Computed values

[LAK] Ga4S4TeSe in Imm2, #44: directionally averaged hole effective mass (harmonic mean) = 2.246 m_0
[LDA] InAl4N5 in I-4, #82 (remark: doubtful): directionally averaged hole effective mass (harmonic mean) = 0.627 m_0
[PBEsol] InB4N5 in Imm2, #44: directionally averaged hole effective mass (harmonic mean) = 1.009 m_0, G_VRH = 216.5 GPa, isotropic Young's modulus in the Voigt–Reuss–Hill (VRH) scheme = 524.8 GPa, Hill-averaged Poisson ratio = 0.212, polycrystalline longitudinal sound velocity = 10.69 km s⁻¹
[PBEsol] InAl4P5 in I-4, #82: directionally averaged hole effective mass (harmonic mean) = 0.319 m_0, G_VRH = 42.75 GPa, isotropic Young's modulus in the Voigt–Reuss–Hill (VRH) scheme = 109.4 GPa, elastic constant C11 = 130.7 GPa, elastic constant C12 = 53.78 GPa
[r2SCAN] In2Al5P7 in I-4m2, #119: directionally averaged hole effective mass (harmonic mean) = 0.355 m_0
[LDA] yttrium(III) selenide in C2/c, #15: directionally averaged hole effective mass (harmonic mean) = 0.366 m_0
[r2SCAN] HfTeCl2 in R3m: directionally averaged hole effective mass (harmonic mean) = 0.578 m_0
[GFN1-xTB (tight binding)] Hf2TaNb5S12 in P1 (remark: doubtful): directionally averaged hole effective mass (harmonic mean) = 5.215 m_0